First-principles data

Crystal	System	Method	Remark	Result
thiophene adsorbed on bare Rh(111)	coverage 1.01 per nm², reacted: its S on 2 Rh, 1 of its C on 2 Rh, 3 of its C on 1 Rh, rearranged, and in the adsorbate 1 S-C bond opened	rev-vdW-DF2	the same calculation in r2SCAN+rVV10 missed its lab check; other products may be lower	reactive adsorption energy from the gas (negative if exothermic) -3.27 eV
initially bare NiO(100), after replacing 5.8 O per nm² by 2 Cl each	periodic surface cell, 1.38 nm² in area	HSE06//r²SCAN+rVV10	a rebuilt layer, which a real surface needn't reach	highest occupied level of the slab's upper half (relative to vacuum) -6.86 eV; lowest unoccupied level of the slab's upper half (relative to vacuum) -4.64 eV
RuAl/Al$_{0.67}$Sc$_{0.33}$N/RuAl stack in short circuit ((0001)-oriented wurtzite film, Ru-terminated (001) electrodes)	film thickness: 8 cation planes, alloy order: zigzag minority-cation chains, electrodes: CsCl-type RuAl strained to the film, interfaces: abrupt, single domain	spin-polarized r²SCAN+rVV10 on geometries relaxed without spin	the same calculation in HSE06 missed its lab check; the electrode is strained by up to 5.5%	electron barrier (interface that the polarization points away from) 1.43 eV; electron barrier (interface that the polarization points toward) 0.78 eV; hole barrier (interface that the polarization points away from) 1.73 eV; hole barrier (interface that the polarization points toward) 2.38 eV
polar orthorhombic (Pca21) ZrO2 with Ca on 3.12% of the cation sites and compensating vacancies on 1.56% of the O sites	(111) film at 0% biaxial strain, one quasi-random Zr31CaO63 cell, uniform polarization reversal with the polar and spacer layers swapping roles	r²SCAN+rVV10	not checked against measurements	switching barrier 41.8 meV per formula unit; energy of the reversed state relative to the start, with the dopants left in place 18.6 meV per formula unit; spontaneous polarization (half the charge switched along c) 49.2 μC/cm²; spontaneous polarization (normal to the film) 28.7 μC/cm²